{"compound": "bare Ni(111) substrate", "system": "ordered monolayer of the sulfonic acid C8H18O3S (R-SO3H → RSO3* + ½ H2, R = octyl), molecular coverage 3.85 nm⁻², 1 per periodic cell", "method": "r2SCAN+rVV10 on rev-vdW-DF2 geometries", "remark": "not checked against measurements; uncertain by about 0.2 μB", "change in the ferromagnetic slab's spin moment on coating [μB per molecule]": 0.2}